formula; symmetry; theory; result
Tm2Mn3Si5; P4/mnc; r²SCAN; "Bader partial charge averaged over Tm sites 1.56 e; Bader partial charge averaged over Mn sites 0.09 e; Bader partial charge averaged over Si sites -0.68 e"
TaIr2; Cmmm, orthorhombic; r²SCAN; "Bader partial charge averaged over Ta sites 1.63 e; Bader partial charge averaged over Ir sites -0.82 e"
Sr2Pd3Sn4Bi; P-4m2, tetragonal; r²SCAN; "Bader partial charge averaged over Sr sites 1.41 e; Bader partial charge averaged over Pd sites -0.90 e; Bader partial charge averaged over Sn sites 0.01 e; Bader partial charge averaged over Bi sites -0.15 e"
Sc6Co5Rh; Cmmm; r²SCAN; "Bader partial charge averaged over Sc sites 1.45 e; Bader partial charge averaged over Co sites -1.37 e; Bader partial charge averaged over Rh sites -1.87 e"
TaHPo2; R3m, rhombohedral; r2SCAN+rVV10; "Bader partial charge averaged over Ta sites 1.35 e; Bader partial charge averaged over H sites -0.52 e; Bader partial charge averaged over Po sites -0.41 e"
LiPtIn2; Fm-3m, cubic; r²SCAN; "Bader partial charge averaged over Li sites 0.86 e; Bader partial charge averaged over Pt sites -1.54 e; Bader partial charge averaged over In sites 0.34 e"
Ba6Rh2S; R-3, rhombohedral; r²SCAN; "Bader partial charge averaged over Ba sites 0.91 e; Bader partial charge averaged over Rh sites -1.81 e; Bader partial charge averaged over S sites -1.52 e"
RuRh6Pt; P4/mmm; r²SCAN; "Bader partial charge averaged over Ru sites 0.24 e; Bader partial charge averaged over Rh sites 0.02 e; Bader partial charge averaged over Pt sites -0.34 e"
SrRhPb; C2/m, monoclinic; r²SCAN; "Bader partial charge averaged over Sr sites 1.36 e; Bader partial charge averaged over Rh sites -0.92 e; Bader partial charge averaged over Pb sites -0.44 e"
BaPdAuAl2; P4/nmm, tetragonal; r²SCAN; "Bader partial charge averaged over Ba sites 1.26 e; Bader partial charge averaged over Pd sites -1.61 e; Bader partial charge averaged over Au sites -2.40 e; Bader partial charge averaged over Al sites 1.38 e"
Er2Ti3Si4; P41212, tetragonal; r²SCAN; "Bader partial charge averaged over Er sites 1.46 e; Bader partial charge averaged over Ti sites 1.21 e; Bader partial charge averaged over Si sites -1.63 e"
Cs8Br3Cl4F; C2/m; r2SCAN+rVV10; "Bader partial charge averaged over Cs sites 0.85 e; Bader partial charge averaged over Br sites -0.82 e; Bader partial charge averaged over Cl sites -0.86 e; Bader partial charge averaged over F sites -0.90 e"
Mg2Ag2Au3; C2/m, monoclinic; r²SCAN; "Bader partial charge averaged over Mg sites 1.61 e; Bader partial charge averaged over Ag sites -0.46 e; Bader partial charge averaged over Au sites -0.77 e"
La3Pd3Al; Cmcm; r²SCAN; "Bader partial charge averaged over La sites 1.32 e; Bader partial charge averaged over Pd sites -1.52 e; Bader partial charge averaged over Al sites 0.60 e"
C14H16F3NO2; P-1, triclinic; r2SCAN+rVV10; "Bader partial charge averaged over C sites 0.28 e; Bader partial charge averaged over H sites 0.11 e; Bader partial charge averaged over O sites -1.26 e; Bader partial charge averaged over N sites -1.14 e; Bader partial charge averaged over F sites -0.68 e"
C10H9ClN4S; P-1, triclinic; r2SCAN+rVV10; "Bader partial charge averaged over C sites 0.25 e; Bader partial charge averaged over H sites 0.12 e; Bader partial charge averaged over N sites -0.83 e; Bader partial charge averaged over S sites -0.03 e; Bader partial charge averaged over Cl sites -0.23 e"